Q: What does optB86b-vdW give for Ta3Te2 in I4/mmm?
A: The formation energy is -0.23 eV per atom.

Q: What does r2SCAN give for Ti3AlC2 in P63/mmc (spin-orbit: if heavy)?
A: The phonon-limited resistivity at 300 K along the best direction in r2SCAN, with any correction for spin-orbit coupling is 12.36 μΩ cm, the ratio of the highest to the lowest resistivity by direction in r2SCAN, with any correction for spin-orbit coupling is 5.21, the phonon-limited resistivity at 77 K by Ziman's formula in r2SCAN, with any correction for spin-orbit coupling is 1.03 μΩ cm, the rise of the phonon-limited resistivity with temperature at 300 K in r2SCAN, with any correction for spin-orbit coupling is 0.457 % per K, the Drude lifetime of the electrons at 300 K is 26.6 fs and the plasma energy in r2SCAN is 3.29 eV.

Q: What does HSE06+D3, of the electrons alone, at long wavelengths give for ordered Hg$_{0.5}$Cd$_{0.5}$Te in R3m?
A: The birefringence is 0.058 and the refractive index is 3.026.

Q: What does r²SCAN+rVV10, with independent particles give for behierite (tantalum borate) (gap: own, wavelength: 450, height: 90)?
A: The highest principal refractive index at 450 nm is 2.34.